Simulation summary

| crystal | space group | system | method | remark | result | experimental value |
|---|---|---|---|---|---|---|
| tetragonal ordered Sc0.5In0.5N | P4/mmm | - | DFT (LDA) | doubtful | hole effective mass m_h* harmonically averaged over directions 0.500 m₀ | - |
| trigonal ZrSiC2 | P3m1 | - | DFT-PBEsol | doubtful | hole effective mass m_h* harmonically averaged over directions 0.394 m₀ | - |
| rock-salt LiCl | Fm-3m | - | DFT-PBE | doubtful | hole effective mass m_h* harmonically averaged over directions 1.156 m₀ | - |
| cristobalite-like boron orthophosphate | - | +1% equibiaxial strain in (001) | DFT-PBEsol | doubtful | hole effective mass m_h* harmonically averaged over directions 3.664 m₀ | - |
| rock-salt MgSe | Fm-3m | - | RPBE+D3+SOC | - | hole effective mass m_h* harmonically averaged over directions 0.352 m₀ | - |
| NaCl-type lithium iodide | - | - | DFT-PBEsol | - | hole effective mass m_h* harmonically averaged over directions 0.763 m₀; modulus of rigidity (Hill average) 15.00 GPa; VRH Young's modulus 36.86 GPa; elastic stiffness coefficient c11 42.59 GPa; elastic stiffness coefficient c12 12.61 GPa; elastic stiffness coefficient c44 15.01 GPa | shear modulus = 10.89 GPa (rock salt, single crystal, 295 K, Hill average of single-crystal constants, ultrasonic pulse), Young's modulus = 27.45 GPa (NaCl structure, polycrystal, 298 K, Voigt-Reuss-Hill average of single-crystal constants, from single-crystal elastic constants), C11 = 28.5 GPa (rock salt, single crystal), C12 = 14.21 GPa (NaCl type, single crystal, 295 K), C44 = 13.5 GPa (rock salt, single crystal) |
| common salt | - | pressurized to 6 GPa | PBE+D3(BJ) | - | hole effective mass m_h* harmonically averaged over directions 1.112 m₀ | - |
| monoclinic B4P3N | Cm | - | GFN1-xTB (tight binding) | - | hole effective mass m_h* harmonically averaged over directions 0.351 m₀; modulus of rigidity (Hill average) 138.4 GPa; VRH Young's modulus 333.0 GPa; maximum zone-centre phonon frequency ω_max of the modelled cell 890.8 cm-1; enthalpy of mixing ΔH_mix from the P63mc end members BN and BP 320.4 meV atom⁻¹; ν_VRH 0.203 | - |
| tetragonal MoSrS4 | I41/a | - | DFT-r2SCAN | - | hole effective mass m_h* harmonically averaged over directions 1.327 m₀ | - |
| K2Te | Fm-3m | +1% biaxial strain in the (001) plane | DFT (LDA) | doubtful | hole effective mass m_h* harmonically averaged over directions 2.284 m₀ | - |
| cubic AgLi3Br4 | Pm-3m | - | r2SCAN+D3(BJ) | doubtful | hole effective mass m_h* harmonically averaged over directions 0.485 m₀ | - |
| burnt lime | - | - | GLLB-SC | - | hole effective mass m_h* harmonically averaged over directions 0.815 m₀ | - |
| trigonal GaYN2 | P3m1 | -3% equibiaxial strain in (0001) | DFT-PBEsol | - | hole effective mass m_h* harmonically averaged over directions 1.483 m₀; modulus of rigidity (Hill average) 28.65 GPa; VRH Young's modulus 80.64 GPa; elastic stiffness coefficient c11 212.6 GPa; elastic stiffness coefficient c12 98.97 GPa | - |
| indium monophosphide | - | -0.75% equibiaxial strain in (001) | RPBE | - | hole effective mass m_h* harmonically averaged over directions 0.095 m₀; strain-induced change in total energy 0.890 meV atom⁻¹; average in-plane stress (tensile positive) -0.642 GPa | unstrained InP (sphalerite, F-43m): hole mass = 0.4 m_e |
| alpha-dilithium oxide | - | pressurized to 2.5 GPa | DFT-PBEsol | doubtful | hole effective mass m_h* harmonically averaged over directions 1.333 m₀ | - |
| MgIn2S4 | Fd-3m | - | DFT (LDA) | doubtful | hole effective mass m_h* harmonically averaged over directions 0.704 m₀ | - |